crystal & case & functional & remark & result \\
\hline
clean TiN(100) & reaction Ru(EtCp)(NC4H4) → C11H12NRu* + H* (by C-H scission, on the surface's metal atoms; Ru(EtCp)(NC4H4) = (ethylcyclopentadienyl)(pyrrolyl)ruthenium) at a full inhibitor layer of acetic acid (bound by AcOH → C2H3O2* + ½ H2; 5.6 per nm²), simulation cell cross-section 1.78 nm² & rev-vdW-DF2//r2SCAN+rVV10 & not checked against measurements; from a constrained structure, not a true saddle; its electronic state is in doubt & transition-state energy (relative to the separated reactants) 4.13 eV; activation barrier (from the adsorbed state) 4.59 eV; shift of the transition-state energy by the inhibitor (inhibited less uninhibited surface, each at its best site) 4.41 eV \\
amorphous HfO$_{2}$ with 6.7 OH/nm² & tris(cyclopentadienyl)lanthanum adsorbed on a full inhibitor layer of (dimethylamino)trimethylsilane (bound by SiMe3(NMe2) + H* → SiC3H9* + C2H7N; 2.5 per nm²), less one molecule per cell,, simulation cell cross-section 1.19 nm² & r2SCAN+rVV10 & one patch of a glass that a learned potential made & shortest distance from the molecule's La to an inhibitor's H 2.64 Å; height of the precursor's La above the undisturbed layer's top heavy atom -0.3 Å; net Bader charge of the adsorbed molecule 0.00 e \\
amorphous SiO$_{2}$ slab terminated by 4.1 F per nm² & reaction F* + MoOCl4 → MoOFCl4* (bound by one of its O in the place of that F), 1.45 nm² slab cell, gas phase at 10 Pa & transition-state theory on HSE06-D3(BJ)//r2SCAN+rVV10 & r2SCAN+rVV10 missed its lab check on sticking probabilities; one patch of a glass that a learned potential made; the product can fall back, so it assumes a further step that takes 1 s; the slab has a lower form; with estimated vibrations & log10 of the net rate per site in s⁻¹, ignoring competing reactions (150 °C) -16.5; log10 of the net rate per site in s⁻¹, ignoring competing reactions (250 °C) -16.1; log10 of the net rate per site in s⁻¹, ignoring competing reactions (350 °C) -15.7; log10 of the net rate per site in s⁻¹, ignoring competing reactions (450 °C) -15.5 \\
pristine W(110) & reaction MoOCl4 → MoOCl3* + Cl* at a full inhibitor layer of butanethiol (bound by BuSH → C4H9S* + ½ H2; 6.1 per nm²), less one molecule per cell,, 1.48 nm² slab cell, gas phase at 10 Pa & transition-state theory on optB88-vdW//r2SCAN+rVV10 & not checked against measurements; from a constrained structure, not a true saddle; other bonds change too; the inhibitors move aside, over an unknown barrier; the reference layer relaxed to a lower form; with estimated vibrations & Arrhenius activation energy of the reaction from the adsorbed state (400 °C) 0.30 eV; log10 of the rate constant of the reaction from the adsorbed state in s⁻¹ (400 °C) 11.0; log10 of the reverse rate constant in s⁻¹ (400 °C) 9.0; log10 of the forward rate per site in s⁻¹, ignoring the reverse reaction (400 °C) 4.1 \\
bare Cu(111) & triisobutylaluminium adsorbed on a full inhibitor layer of aniline (bound by aniline → C6H6N* + ½ H2; 5.4 per nm²), less one molecule per cell,, 1.48 nm² cell & transition-state theory on r2SCAN+rVV10 & not checked against measurements; with estimated vibrations & log10 of the rate constant of molecular desorption in s⁻¹ (150 °C) 12.9 \\
pristine Ru(10$\bar{1}$0) & tetrakis(dimethylamido)hafnium adsorbed on a full inhibitor layer of aniline (bound by aniline → C6H6N* + ½ H2; 3.3 per nm²), simulation cell cross-section 0.92 nm² & r2SCAN+rVV10 & crowded by its periodic images; r2SCAN+rVV10's magnetism here may be an artefact & shortest distance from the molecule's H to an inhibitor's C 2.57 Å; height of the precursor's Hf above the undisturbed layer's top heavy atom 1.7 Å; net Bader charge of the adsorbed molecule -0.01 e \\